When AgSn5Te6 (C2/m) is calculated with r²SCAN+rVV10, the elastic modulus c44 is 29.7 GPa, the elastic modulus c55 is 31.2 GPa, the elastic modulus c66 is 21.7 GPa, the elastic modulus c15 is -13.0 GPa, the elastic modulus c25 is 11.6 GPa and the elastic modulus c35 is -2.4 GPa.
We ran r²SCAN+rVV10 on C12H10Br2FeN2O6 (P21/c) and found that its elastic modulus c11 is 41.2 GPa, its elastic modulus c12 is 15.0 GPa, its elastic modulus c13 is 17.6 GPa, its elastic modulus c22 is 82.7 GPa, its elastic modulus c23 is 16.4 GPa and its elastic modulus c33 is 37.4 GPa.
When Ni2Ga (C2/m) is calculated with r²SCAN, the elastic modulus c11 is 292 GPa, the elastic modulus c12 is 172 GPa, the elastic modulus c13 is 114 GPa, the elastic modulus c22 is 283 GPa, the elastic modulus c23 is 133 GPa and the elastic modulus c33 is 319 GPa.
We ran r²SCAN+rVV10 on C10H12Cl2N2Si (C2/c) and found that its elastic modulus c44 is 5.3 GPa, its elastic modulus c55 is 6.2 GPa, its elastic modulus c66 is 0.6 GPa, its elastic modulus c15 is -6.2 GPa, its elastic modulus c25 is -3.4 GPa and its elastic modulus c35 is -0.9 GPa.
We ran r²SCAN+U on MnTi2GeO6 (R3) and found that its elastic modulus c15 is 2.5 GPa.
We ran r²SCAN on SrCuF4 (I41/a) and found that its elastic modulus c11 is 127 GPa, its elastic modulus c12 is 85.9 GPa, its elastic modulus c13 is 47.9 GPa, its elastic modulus c33 is 59.7 GPa, its elastic modulus c44 is 23.2 GPa and its elastic modulus c66 is 49.4 GPa.
We ran r²SCAN+U on CuCo3(PO4)4 (Pm) and found that its elastic modulus c46 is 15.3 GPa.
When BiAsSe3 (P21/m) is calculated with r²SCAN+rVV10 (remark: elastically unstable), the elastic modulus c11 is 28.7 GPa, the elastic modulus c12 is 8.9 GPa, the elastic modulus c13 is 18.6 GPa, the elastic modulus c22 is 33.3 GPa, the elastic modulus c23 is 11.8 GPa and the elastic modulus c33 is 55.0 GPa.
We ran r²SCAN on NiAsF (P21) and found that its elastic modulus c44 is 62.4 GPa, its elastic modulus c55 is 34.1 GPa, its elastic modulus c66 is 52.7 GPa, its elastic modulus c15 is -0.1 GPa, its elastic modulus c25 is -3.8 GPa and its elastic modulus c35 is -1.6 GPa.
We ran r²SCAN on YZrAs (I4/mmm) and found that its elastic modulus c11 is 145 GPa, its elastic modulus c12 is 89.7 GPa, its elastic modulus c13 is 47.2 GPa, its elastic modulus c33 is 175 GPa, its elastic modulus c44 is 61.2 GPa and its elastic modulus c66 is 67.0 GPa.
When LaMoO4 (C2/c) is calculated with r²SCAN+U, the elastic modulus c11 is 211 GPa, the elastic modulus c12 is 75.5 GPa, the elastic modulus c13 is 100 GPa, the elastic modulus c22 is 183 GPa, the elastic modulus c23 is 104 GPa and the elastic modulus c33 is 251 GPa.
We ran r²SCAN on TiRuP (Pnma) and found that its elastic modulus c44 is 116 GPa, its elastic modulus c55 is 125 GPa and its elastic modulus c66 is 108 GPa.
We ran r²SCAN+rVV10 on Ba2YAg5Se6 (C2/m) and found that its elastic modulus c11 is 72.1 GPa, its elastic modulus c12 is 39.9 GPa, its elastic modulus c13 is 38.7 GPa, its elastic modulus c22 is 91.2 GPa, its elastic modulus c23 is 39.5 GPa and its elastic modulus c33 is 95.8 GPa.
We ran r²SCAN on BaYAgO3 (P21/m) and found that its elastic modulus c46 is 0.5 GPa.
When Sc2MgPd4Ga (R-3m) is calculated with r²SCAN, the elastic modulus c11 is 185 GPa, the elastic modulus c12 is 99.8 GPa, the elastic modulus c13 is 90.0 GPa, the elastic modulus c33 is 197 GPa, the elastic modulus c44 is 26.8 GPa and the elastic modulus c14 is -13.7 GPa.
When Ca3In2Ga2 (C2/m) is calculated with r²SCAN, the elastic modulus c44 is 37.8 GPa, the elastic modulus c55 is 35.8 GPa, the elastic modulus c66 is 16.1 GPa, the elastic modulus c15 is 4.6 GPa, the elastic modulus c25 is -2.2 GPa and the elastic modulus c35 is 13.0 GPa.
When PdSnAs (P21/c) is calculated with r²SCAN, the elastic modulus c11 is 105 GPa, the elastic modulus c12 is 56.9 GPa, the elastic modulus c13 is 102 GPa, the elastic modulus c22 is 209 GPa, the elastic modulus c23 is 70.8 GPa and the elastic modulus c33 is 156 GPa.
We ran r²SCAN+U on Mg4Mo2O9 (C2/c) and found that its elastic modulus c44 is 50.3 GPa, its elastic modulus c55 is 67.4 GPa, its elastic modulus c66 is 83.3 GPa, its elastic modulus c15 is -20.8 GPa, its elastic modulus c25 is 12.0 GPa and its elastic modulus c35 is -6.0 GPa.
When C5H4MnN2O5 (P21) is calculated with r²SCAN+rVV10, the elastic modulus c11 is 99.0 GPa, the elastic modulus c12 is 19.7 GPa, the elastic modulus c13 is 28.4 GPa, the elastic modulus c22 is 27.1 GPa, the elastic modulus c23 is 36.6 GPa and the elastic modulus c33 is 57.1 GPa.
When CaSn(CO3)2 (R-3) is calculated with r²SCAN, the elastic modulus c11 is 137 GPa, the elastic modulus c12 is 66.1 GPa, the elastic modulus c13 is 62.0 GPa, the elastic modulus c33 is 76.4 GPa, the elastic modulus c44 is 27.8 GPa and the elastic modulus c14 is 16.7 GPa.
When Sc3CrS6 (R-3) is calculated with r²SCAN, the elastic modulus c15 is -2.8 GPa.
When Ag2ZnGeTe4 (I-4) is calculated with r²SCAN+rVV10, the elastic modulus c16 is -0.3 GPa.
When SrMg2Bi2 (P-3m1) is calculated with r²SCAN+rVV10, the elastic modulus c11 is 75.2 GPa, the elastic modulus c12 is 23.2 GPa, the elastic modulus c13 is 20.2 GPa, the elastic modulus c33 is 67.1 GPa, the elastic modulus c44 is 28.3 GPa and the elastic modulus c14 is 5.8 GPa.
We ran r²SCAN on Sc3ZrRu (C2/m) and found that its elastic modulus c44 is 42.6 GPa, its elastic modulus c55 is 38.9 GPa, its elastic modulus c66 is 37.3 GPa, its elastic modulus c15 is 14.0 GPa, its elastic modulus c25 is -3.2 GPa and its elastic modulus c35 is -4.2 GPa.
When NaPr(SeO4)2 (P-1) is calculated with r²SCAN, the elastic modulus c11 is 120 GPa, the elastic modulus c12 is 36.4 GPa, the elastic modulus c13 is 29.2 GPa, the elastic modulus c22 is 114 GPa, the elastic modulus c23 is 34.8 GPa and the elastic modulus c33 is 98.5 GPa.
When BaNiGe3 (I4mm) is calculated with r²SCAN, the elastic modulus c11 is 132 GPa, the elastic modulus c12 is 54.7 GPa, the elastic modulus c13 is 47.3 GPa, the elastic modulus c33 is 128 GPa, the elastic modulus c44 is 51.2 GPa and the elastic modulus c66 is 50.4 GPa.
When C16H20Cu2MgN2O22 (P-1) is calculated with r²SCAN+rVV10, the elastic modulus c45 is 5.0 GPa, the elastic modulus c46 is -3.1 GPa and the elastic modulus c56 is -2.2 GPa.
When Zr2ON2 (P1) is calculated with r²SCAN, the elastic modulus c44 is 99.6 GPa, the elastic modulus c55 is 94.5 GPa, the elastic modulus c66 is 96.5 GPa, the elastic modulus c14 is -0.6 GPa, the elastic modulus c15 is -0.3 GPa and the elastic modulus c16 is -1.0 GPa.
When Sc2Fe2Ge2C (C2/m) is calculated with r²SCAN, the elastic modulus c44 is 105 GPa, the elastic modulus c55 is 70.5 GPa, the elastic modulus c66 is 69.0 GPa, the elastic modulus c15 is 16.7 GPa, the elastic modulus c25 is 2.6 GPa and the elastic modulus c35 is 3.8 GPa.
We ran r²SCAN+rVV10 on dithionitronium hexafluoroarsenate (C2/m) and found that its elastic modulus c11 is 48.0 GPa, its elastic modulus c12 is 8.8 GPa, its elastic modulus c13 is 17.5 GPa, its elastic modulus c22 is 23.4 GPa, its elastic modulus c23 is 17.1 GPa and its elastic modulus c33 is 26.2 GPa.
When NiCr(PO4)2 (P21/m) is calculated with r²SCAN+U, the elastic modulus c11 is 143 GPa, the elastic modulus c12 is 4.7 GPa, the elastic modulus c13 is 35.5 GPa, the elastic modulus c22 is 144 GPa, the elastic modulus c23 is 1.9 GPa and the elastic modulus c33 is 149 GPa.
We ran r²SCAN on Mn2Co4GaSn (R-3m) and found that its elastic modulus c11 is 330 GPa, its elastic modulus c12 is 109 GPa, its elastic modulus c13 is 86.1 GPa, its elastic modulus c33 is 354 GPa, its elastic modulus c44 is 82.2 GPa and its elastic modulus c14 is -38.5 GPa.